DFT results

crystal, space group, system, theory, result
wurtzite indium(III) nitride (10-10) surface, #186, 6.1 Å thin film, GGA-PBE, VBM depth below vacuum 5.3 eV
nickel, -, "slab model of the (111) surface, thickness ≈ 12 Å, Pd substituted for the outermost Ni", GGA-PBE, vacuum work function 5.2 eV
SnGe3, P3m1, -, r²SCAN, a-axis lattice constant 4.146 Å; c 13.86 Å
rhombohedral ordered Ga0.5Al0.5Sb0.5As0.5 (11-20) surface, #160, 4.2 Å thin film, r²SCAN, E_surf 0.5 J/m^2